First-principles data

bulk diffusion of Bi in fcc Rh by DFT (r2SCAN) (remark: this method missed its lab check) -> migration energy of the Bi–vacancy pair on Rh sites 1.98 eV